Calculated properties

At the HSEsol level, Pb11BeSn4Te16 [P1] shows a D_calc of 7.60 g/cm^3 and an energy relative to competing phases of 37 meV/atom.
According to r²SCAN, double perovskite NaLa2IrO6 has a D_calc of 7.32 g/cm^3, an energy relative to competing phases of -24 meV/atom and an atomisation energy per atom of 5.82 eV atom⁻¹.
According to r²SCAN, Zr15WO32 [I-42m] has a D_calc of 6.37 g/cm^3, an energy relative to competing phases of 53 meV/atom and an atomisation energy per atom of 7.42 eV atom⁻¹.
According to r²SCAN, Ba2CoF6 [Cmce] has a D_calc of 5.48 g/cm^3, an energy relative to competing phases of 1 meV/atom and an atomisation energy per atom of 5.11 eV atom⁻¹.